Sc3Ru2In3 (P31m), neutral Sc-on-In antisite, 24-atom cell, from the pure elements / r2SCAN+D3(BJ)+SOC (remark: doubtful: it includes the strain energy of another functional's geometry) / ΔE_f: -0.05 eV
MnIrPt2 (P4/mmm, no. 123), neutral antisite Mn on the Ir sublattice, pure-element reservoirs, 32-atom supercell / DFT-HSE06 (remark: doubtful: it includes the strain energy of another functional's geometry) / ΔE_f: -1.09 eV
Sc2HfIn3 (P4/mmm, no. 123), neutral Sc-site vacancy, pure-element reservoirs, 24-atom supercell / DFT-PBEsol / ΔE_f: 1.44 eV
SrMgRh4 (F-43m, no. 216), neutral O at an interstitial site, pure-element reservoirs, 24-atom supercell / r2SCAN+D3(BJ)-ATM / ΔE_f: -1.95 eV
BaSr2Zn (P4mm, no. 99), neutral antisite Ba on the Sr sublattice (12-fold site), pure-element reservoirs, 32-atom supercell / optB88-vdW (remark: doubtful: it includes the strain energy of another functional's geometry) / ΔE_f: 0.00 eV
ZrNbSe2Te2 (P2/m, no. 10), neutral Se-site vacancy, pure-element reservoirs, 24-atom supercell / optB88-vdW (remark: doubtful: it includes the strain energy of another functional's geometry) / ΔE_f: 2.36 eV
Ga3AlN4 (R3m, no. 160), neutral Ga-site vacancy (site 3 of 3), pure-element reservoirs, 32-atom supercell / revTPSS (remark: doubtful: it includes the strain energy of another functional's geometry) / ΔE_f: 7.02 eV
La2YNi (Pnma), neutral Ni vacancy, 32-atom cell, from the pure elements / DFT-PBEsol / ΔE_f: 0.99 eV
V3Zn2N (P4132, no. 213), neutral Zn-site vacancy, pure-element reservoirs, 24-atom supercell / BEEF-vdW / ΔE_f: 1.84 eV
WMoSiGe3 (Cm, no. 8), neutral Ge-site vacancy (next to 3 Ge, 3 Mo, 2 Si and 2 W), pure-element reservoirs, 36-atom supercell / rMS-RPBEl (remark: doubtful: it includes the strain energy of another functional's geometry) / ΔE_f: 1.97 eV
RhPdGa (I4mm, no. 107), neutral antisite Rh on the Ga sublattice, pure-element reservoirs, 27-atom supercell / BEEF-vdW (remark: doubtful: it includes the strain energy of another functional's geometry) / ΔE_f: 2.06 eV
Ti2Mn2Rh2GaAl (P-4m2, no. 115), neutral antisite Al on the Ga sublattice, pure-element reservoirs, 32-atom supercell / DFT-PBEsol / ΔE_f: -0.32 eV